{"compound": "FeBa2S3", "space_group": "Pnma, No. 62", "method": "r²SCAN+rVV10", "electron band mass [m_e]": 15.00}
{"compound": "Y3TlNa4O8", "space_group": "R-3m, No. 166", "method": "DFT-r2SCAN", "electron band mass [m_e]": 0.39}
{"compound": "C8H6Br2Cl2CuN4", "space_group": "P21/c, No. 14", "method": "r²SCAN+rVV10", "electron band mass [m_e]": 8.20}
{"compound": "CH8AsN3O4", "space_group": "P21/c", "method": "r²SCAN+rVV10", "electron band mass [m_e]": 0.68}
{"compound": "Na4Sn2Si3O12", "space_group": "R-3c", "method": "DFT-r2SCAN", "electron band mass [m_e]": 0.43}
{"compound": "At2Br", "space_group": "C2, No. 5", "method": "r²SCAN+rVV10", "electron band mass [m_e]": 0.78}
{"compound": "C9H6BrNO2", "space_group": "P21/c, No. 14", "method": "r²SCAN+rVV10", "electron band mass [m_e]": 6.10}
{"compound": "NaKCsAs", "space_group": "P-3m1, No. 164", "method": "r²SCAN+rVV10", "electron band mass [m_e]": 0.19}